Simulation summary

Compound	Space group	Theory	Remark	CH4 dissociation barrier starting from the gas-phase molecule at the r2SCAN level [eV]	r2SCAN transition-state energy for CH4 dissociation [eV]
Ta5Pd2(001) surface	I4/mmm	DFT-r2SCAN	on (001), next to Pd	1.304	1.30